Simulation summary

compound & system & method & remark & result \\
\hline
Pt (111) surface, no adsorbates & etch step CHF3(g) → CHF2 (on 1 Pt) + F (on 1 Pt) (CHF3 breaking its C-F bond), 1.07 nm² supercell & transition-state theory on r²SCAN+rVV10 & not checked against measurements; its electronic state is in doubt & log10 r (r in s⁻¹ per free site) from the gas phase at 1 Torr, 25 °C -28.6; log10 r (r in s⁻¹ per free site) from the gas phase at 1 Torr, 250 °C -15.1; log10 r (r in s⁻¹ per free site) from the gas phase at 1 Torr, 600 °C -7.6; log10 of the unimolecular rate constant in s⁻¹ at 25 °C, adsorbed state to transition state -23.0; log10 of the unimolecular rate constant in s⁻¹ at 250 °C, adsorbed state to transition state -7.7; log10 of the unimolecular rate constant in s⁻¹ at 600 °C, adsorbed state to transition state 0.5 \\
(001)-oriented Si with an otherwise Cl-saturated 2×1 surface reconstruction & reaction SiF4(g) → SiF3* + F* (dissociative adsorption) at the two atoms of one dimer (bare Si and bare Si), cell area 2.36 nm² & transition-state theory on rev-vdW-DF2//r²SCAN+rVV10 & r2SCAN+rVV10 missed its lab check on barriers & log10 of the barrier-crossing rate in s⁻¹ per vacant site from the gas phase at 400 °C and 1 Torr 0.3; log10 of the barrier-crossing rate in s⁻¹ per vacant site from the gas phase at 600 °C and 1 Torr 0.7; log10 of the barrier-crossing rate in s⁻¹ per vacant site from the gas phase at 800 °C and 1 Torr 1.0; log10 of the barrier-crossing rate in s⁻¹ per vacant site from the gas phase at 1000 °C and 1 Torr 1.2; common logarithm of the rate coefficient in s⁻¹ for reaction from the adsorbed state at T = 400 °C 8.1; common logarithm of the rate coefficient in s⁻¹ for reaction from the adsorbed state at T = 600 °C 8.9 \\
adatom-reconstructed clean Ge(111)-2×2 & reaction Ge2H6(g) → GeH3* + GeH3* (dissociative adsorption; GeH3 goes to the Ge adatom and GeH3 to the Ge rest atom) at an adatom and the nearest rest atom (bare Ge and bare Ge), 1.66 nm² supercell & transition-state theory on r²SCAN+rVV10 & this method missed its lab check on barriers & log10 r (r in s⁻¹ per free site), from the gas phase at 1 Torr and 300 °C -2.1; log10 r (r in s⁻¹ per free site), from the gas phase at 1 Torr and 400 °C -1.5; log10 r (r in s⁻¹ per free site), from the gas phase at 1 Torr and 500 °C -1.0; log10 of the rate coefficient in s⁻¹ for crossing the barrier out of the adsorbed state at 300 °C 5.2; log10 of the rate coefficient in s⁻¹ for crossing the barrier out of the adsorbed state at 400 °C 6.2; log10 of the rate coefficient in s⁻¹ for crossing the barrier out of the adsorbed state at 500 °C 7.0 \\
Si0.5Ge0.5(100)-(2×1), with one Cl on each dimer atom & etch step (*Ge)(*GeCl)(*Si)SiCl + HCl(g) → (*GeCl)(*Si)SiCl2 + *GeH (HCl breaking the Si-Ge back bond), 1.22 nm² cell & transition-state theory on RPBE//r²SCAN+rVV10 & r2SCAN+rVV10 missed its lab check on barriers; one random arrangement of the alloy & log10 r (r in s⁻¹ per free site) from the gas phase at 1 Torr, 25 °C -34.3; log10 r (r in s⁻¹ per free site) from the gas phase at 1 Torr, 250 °C -18.4; log10 r (r in s⁻¹ per free site) from the gas phase at 1 Torr, 600 °C -9.8 \\
single-silanol-terminated (101) surface of α-cristobalite SiO₂ with a hydroxyl density of 4.9 nm⁻² & etch step (*O)3Si(CF3) + H2O(g) → (*O)2Si(CF3)(OH) + *OH (H2O breaking the Si-O back bond), cell area 1.63 nm² & transition-state theory on RPBE//r²SCAN+rVV10 & r2SCAN+rVV10 missed its lab check on barriers; a higher saddle may lie on the way & log₁₀ of the barrier-crossing rate (s⁻¹ per free site) from the gas phase at 25 °C and 1 Torr -20.7; log₁₀ of the barrier-crossing rate (s⁻¹ per free site) from the gas phase at 250 °C and 1 Torr -11.0; log₁₀ of the barrier-crossing rate (s⁻¹ per free site) from the gas phase at 600 °C and 1 Torr -5.8; common logarithm of the rate coefficient in s⁻¹ for crossing the barrier from the adsorbed state at 25 °C -12.6 \\
GaN (0001) surface, 2×2, Ga adatoms, otherwise adsorbate-free & reaction N2H4(g) → N2H3* + H* (dissociative adsorption; N2H3 goes to the Ga rest atom and H to the Ga adatom) at an adatom and the nearest rest atom (bare Ga and bare Ga), 1.05 nm² supercell & transition-state theory on rev-vdW-DF2//r²SCAN+rVV10 & r2SCAN+rVV10 missed its lab check on barriers & log10 r (r in s⁻¹ per free site), from the gas phase at 1 Torr and 1100 °C 4.6; log10 of the rate coefficient in s⁻¹ for crossing the barrier out of the adsorbed state at 700 °C 9.0; log10 of the rate coefficient in s⁻¹ for crossing the barrier out of the adsorbed state at 900 °C 9.8; log10 of the rate coefficient in s⁻¹ for crossing the barrier out of the adsorbed state at 1100 °C 10.4 \\
4H-SiC(0001), with one H on each top Si atom & etch step (*C)SiH3 + H(g) → *C• + SiH4(g) (H• breaking the last Si-C back bond, from the Si side; once the site has reacted with 2 H2), 0.98 nm² cell & transition-state theory on HSE06-D3(BJ)//r²SCAN+rVV10 with a ωB97M-V cluster correction & r2SCAN+rVV10 missed its lab check on barriers; a lower path may exist; on the hexagonally stacked one of this polytype's two terraces; other bonds change too; semilocal DFT tends to lower or remove radicals' barriers & log₁₀ of the barrier-crossing rate (s⁻¹ per free site) from the gas phase at 25 °C and 1 Torr -2.1; log₁₀ of the barrier-crossing rate (s⁻¹ per free site) from the gas phase at 250 °C and 1 Torr 1.2; log₁₀ of the barrier-crossing rate (s⁻¹ per free site) from the gas phase at 600 °C and 1 Torr 2.9 \\
clean Si₀.₇₅Ge₀.₂₅(001)-(2×1) surface of a layer commensurate with the silicon lattice (−1.0% in-plane strain) & reaction SiH3CH3(g) → SiH2CH3* + H* (dissociative adsorption) at the two atoms of one dimer (bare Ge and bare Ge), 2.36 nm² supercell & transition-state theory on HSE06-D3(BJ)//r²SCAN+rVV10 & r2SCAN+rVV10 missed its lab check on barriers; one random arrangement of the alloy & log10 r (r in s⁻¹ per free site), from the gas phase at 1 Torr and 400 °C 1.3; log10 r (r in s⁻¹ per free site), from the gas phase at 1 Torr and 600 °C 1.6; log10 r (r in s⁻¹ per free site), from the gas phase at 1 Torr and 800 °C 1.7; log10 r (r in s⁻¹ per free site), from the gas phase at 1 Torr and 1000 °C 1.9; log10 of the rate coefficient in s⁻¹ for crossing the barrier out of the adsorbed state at 400 °C 7.3; log10 of the rate coefficient in s⁻¹ for crossing the barrier out of the adsorbed state at 600 °C 8.5 \\
fluorinated (-111) facet of m-HfO₂ carrying 18.3 F per square nanometre & ligand transfer F* + GeCl4 → Cl* + GeFCl3, which hands Cl to a top Hf atom (originally bonded to 5 F and 3 O), 1.31 nm² supercell & transition-state theory on RPBE//r²SCAN+rVV10 & r2SCAN+rVV10 missed its lab check on barriers; the products lie above the transition state; the starting site has a lower form; the surface is metastable, as it has a lower form & log10 r (r in s⁻¹ per free site) from the gas phase at 1 Torr, 150 °C -23.6; log10 r (r in s⁻¹ per free site) from the gas phase at 1 Torr, 250 °C -19.0; log10 r (r in s⁻¹ per free site) from the gas phase at 1 Torr, 350 °C -15.8 \\
AlN(10-10), with one NH2 on each top Al and one H on each top N & reaction N-AlMe(OiPr)* + N → N-AlMe(OCMe2)* + NH (hydrogen abstraction by a radical; following N-H* + AlMe2(OiPr) → N-AlMe(OiPr)* + CH4; the grafted Al is bonded to one N and one NH2 of the surface), 0.93 nm² cell & transition-state theory on HSE06-D3(BJ)//r²SCAN+rVV10 & not checked against measurements & log10 of the barrier-crossing rate in s⁻¹ per vacant site from the gas phase at 100 °C and 1 Torr 2.2; log10 of the barrier-crossing rate in s⁻¹ per vacant site from the gas phase at 200 °C and 1 Torr 2.9; log10 of the barrier-crossing rate in s⁻¹ per vacant site from the gas phase at 300 °C and 1 Torr 3.3; log10 of the barrier-crossing rate in s⁻¹ per vacant site from the gas phase at 400 °C and 1 Torr 3.7 \\
amorphous Si₃N₄ with NH₂ and NH surface densities of 4.3 and 4.3 nm⁻² & etch step (*N)2SiF2 + HCl(g) → (*N)SiClF2 + *NH (HCl breaking the Si-N back bond; once the site has reacted with 1 HF), fourfold-coordinated Si, initially 1.59/1.61 Å from its F neighbors and 1.73/1.75 Å from its N neighbors, 1.73 Å bond dissociates, 1.16 nm² simulation cell & transition-state theory on r²SCAN+rVV10 & this method missed its lab check on barriers; its edge-sharing tetrahedra may be unusually reactive; one patch of a glass that a learned potential made; one site of one small amorphous model; the surface is metastable, as it has a lower form & log₁₀ of the barrier-crossing rate (s⁻¹ per free site) from the gas phase at 25 °C and 1 Torr -14.9; log₁₀ of the barrier-crossing rate (s⁻¹ per free site) from the gas phase at 250 °C and 1 Torr -7.7; log₁₀ of the barrier-crossing rate (s⁻¹ per free site) from the gas phase at 600 °C and 1 Torr -3.8; common logarithm of the rate coefficient in s⁻¹ for crossing the barrier from the adsorbed state at 25 °C -11.2; common logarithm of the rate coefficient in s⁻¹ for crossing the barrier from the adsorbed state at 250 °C -1.5; common logarithm of the rate coefficient in s⁻¹ for crossing the barrier from the adsorbed state at 600 °C 3.6 \\
(010)-oriented β-Ga₂O₃ with a hydroxylated surface, 5.8 terminal and 5.8 bridge-bonded OH per nm² & reaction O-H* + MoO2Cl2 → O-MoO2Cl* + HCl (first ligand exchange), 1.37 nm² supercell & transition-state theory on RPBE//r²SCAN+rVV10 & r2SCAN+rVV10 missed its lab check on barriers; a higher saddle may lie on the way & log10 r (r in s⁻¹ per free site), from the gas phase at 1 Torr and 300 °C -7.1; log10 r (r in s⁻¹ per free site), from the gas phase at 1 Torr and 400 °C -6.0 \\
otherwise clean GaAs(110) & reaction AsH3(g) + CH3* → AsH2* + CH4(g) (exchange with a surface group; the molecule's H atom bonds to the surface group's C atom, and the rest of the molecule stays on the surface) at a surface Ga atom, a neighbouring As bears H, 1.35 nm² cell & transition-state theory on rev-vdW-DF2//r²SCAN+rVV10 & not checked against measurements; the barrier may be largely the molecule's release from another site & log10 r (r in s⁻¹ per free site), from the gas phase at 1 Torr and 400 °C -6.4; log10 r (r in s⁻¹ per free site), from the gas phase at 1 Torr and 550 °C -4.8; log10 r (r in s⁻¹ per free site), from the gas phase at 1 Torr and 700 °C -3.7; log10 of the rate coefficient in s⁻¹ for crossing the barrier out of the adsorbed state at 400 °C 0.2; log10 of the rate coefficient in s⁻¹ for crossing the barrier out of the adsorbed state at 550 °C 2.3; log10 of the rate coefficient in s⁻¹ for crossing the barrier out of the adsorbed state at 700 °C 3.8 \\